{"compound": "Th2N2Te", "space_group": "I4/mmm", "system": "(001) surface", "method": "r²SCAN+rVV10", "surface energy [J/m2]": 0.92}
{"compound": "Ti₂VMn (221) surface", "space_group": "Fm-3m", "method": "DFT-r2SCAN", "surface energy [J/m2]": 2.05}
{"compound": "Fe₂Co₄AlGe (001) surface", "space_group": "Amm2", "method": "DFT-r2SCAN", "surface energy [J/m2]": 2.23}
{"compound": "KBa2RuNb2O9", "space_group": "P-3m1", "system": "(01-12) surface", "method": "DFT-r2SCAN", "surface energy [J/m2]": 1.13}
{"compound": "Zn₂SnSb₂Te (10-11) surface", "space_group": "R3m", "method": "r²SCAN+rVV10", "surface energy [J/m2]": 0.48}
{"compound": "Mn₂Fe₃ (021) surface", "space_group": "Cmme", "method": "DFT-r2SCAN", "surface energy [J/m2]": 2.07}
{"compound": "CaMn2Ge2H", "space_group": "P4/mmm", "system": "(112) surface", "method": "DFT-r2SCAN", "surface energy [J/m2]": 1.11}
{"compound": "Mn₃Ir₄Ga (0001) surface", "space_group": "P-6m2", "method": "DFT-r2SCAN", "surface energy [J/m2]": 1.94}